Compound, Space group, System, Theory, Remark, Result
tetragonal TaPt2, No. 139, -, r2SCAN+SOC, -, DOS within ~0.2 eV of EF 0.395 states/eV per atom; average band velocity magnitude at EF 5.129 10⁵ m/s
orthorhombic Ta11W(010) surface, No. 65, 20.8-Å-thick slab, r²SCAN, -, DOS within ~0.2 eV of EF 1.138 states/eV per atom
tetragonal LaAuCuGa2(110) surface, No. 129, 4.3-Å-thick slab, r²SCAN, -, DOS within ~0.2 eV of EF 0.723 states/eV per atom
tetragonal ScV2Ga4(101) surface, No. 139, 16.0-Å-thick slab, WC, -, DOS within ~0.2 eV of EF 0.745 states/eV per atom
orthorhombic Ag2In3Bi(110) surface, No. 42, 7.4-Å-thick slab, HSE, -, DOS within ~0.2 eV of EF 0.319 states/eV per atom
In2GaNSb2, P3m1, -, r2SCAN+D3(BJ)+SOC, -, DOS within ~0.2 eV of EF 0.161 states/eV per atom
tetragonal Co2PtNi2, No. 139, -, r2SCAN+rVV10, -, DOS within ~0.2 eV of EF 0.995 states/eV per atom; spin polarization ratio near the Fermi energy -67.24 %; maximum spin magnetic moment on a single atom 1.991 μ_B
rhombohedral ScZrN2(11-20) surface, No. 166, 6.4-Å-thick slab, WC, -, DOS within ~0.2 eV of EF 0.501 states/eV per atom
orthorhombic Y7Pd2Se2(010) surface, No. 44, 22.7-Å-thick slab, MS-PBEl, -, DOS within ~0.2 eV of EF 0.931 states/eV per atom
Mg2Tl, P-62m, "(10-10) surface, 21.1 Å film", r²SCAN, -, DOS within ~0.2 eV of EF 0.332 states/eV per atom
tetragonal Y5SiSe4(100) surface, No. 87, 9.0-Å-thick slab, DFT-LDA, -, DOS within ~0.2 eV of EF 0.461 states/eV per atom
tetragonal TiW8(110) surface, No. 139, 13.4-Å-thick slab, r²SCAN, -, DOS within ~0.2 eV of EF 0.440 states/eV per atom
tetragonal RhPt2Zn(100) surface, No. 139, 7.7-Å-thick slab, HSE, -, DOS within ~0.2 eV of EF 0.433 states/eV per atom; spin polarization ratio near the Fermi energy -17.51 %; maximum spin magnetic moment on a single atom 0.797 μ_B
tetragonal CeNi2P2(100) surface, No. 139, 5.8-Å-thick slab, PBEsol+SOC, -, DOS within ~0.2 eV of EF 1.947 states/eV per atom
TiPd2Sn, -, "(100)-oriented film, film thickness ca. 8 Å, Miller indices {110} referred to the underlying tetragonal lattice", HSE, -, DOS within ~0.2 eV of EF 0.720 states/eV per atom
orthorhombic HfAs(001) surface, No. 63, 10.9-Å-thick slab, r2SCAN+SOC, -, DOS within ~0.2 eV of EF 0.447 states/eV per atom
monoclinic Mg2Au2Ag3, No. 12, -, MS0, -, DOS within ~0.2 eV of EF 0.256 states/eV per atom
orthorhombic La3SnSb2, No. 71, -, HSE, -, DOS within ~0.2 eV of EF 0.457 states/eV per atom
tetragonal HfMoSi4, No. 123, -, DFT-LDA, -, DOS within ~0.2 eV of EF 0.282 states/eV per atom
tetragonal Co3GaAl2, No. 123, -, HSE, -, DOS within ~0.2 eV of EF 0.225 states/eV per atom
hexagonal Mn(0001) surface, No. 194, 9.9-Å-thick slab, GGA-PBEsol, -, DOS within ~0.2 eV of EF 1.133 states/eV per atom
tetragonal RhAl8(100) surface, No. 139, 8.4-Å-thick slab, r2SCAN+SOC, -, DOS within ~0.2 eV of EF 0.362 states/eV per atom
monoclinic Au2Ag3In2(001) surface, No. 12, 13.1-Å-thick slab, OFR2, doubtful, DOS within ~0.2 eV of EF 0.386 states/eV per atom
rhombohedral Rh2Cu2Zn3(0001) surface, No. 166, 12.0-Å-thick slab, MS-PBEl, -, DOS within ~0.2 eV of EF 0.527 states/eV per atom